DFT results

A C atom (in C2H5Ga; bonded to 2 H, C and Ga) of reacted GaEt3 (split into C2H5Ga (on N) and 2 × C2H5 (on Si)) on clean β-Si₃N₄(0001) surface (coverage 0.67 per nm²) was studied in HSE06 ΔSCF on r2SCAN+rVV10 geometries (remark: not checked against measurements; the surface is metastable, as it has a lower form; other products may be lower), where its core-level C 1s binding-energy shift (relative to C bonded to 2 H, C and Ga in gaseous GaEt3) equals 0.02 eV.